Computed values

r²SCAN+rVV10//rev-vdW-DF2 run on reaction Ru(cymene)(chd)* → Ru(chd)* + cymene* on Ru(0001), chd: 1,3-cyclohexadiene, cymene: p-cymene (remark: the same calculation in rev-vdW-DF2 missed its lab check; the path may rise further; only an estimate, as no saddle converged) finished: activation energy (E_a) relative to the adsorbed reactant state = 1.08 eV, E_TS relative to the gas-phase reactant = -1.26 eV